Calculated properties

Crystal	Space group	Case	Theory	Specific surface energy [J/m²]
AsBiCa$_2$Cd	Cmc2$_1$, No. 36	(1 0 0) facet, 4.5 Å thin film	r2SCAN	0.66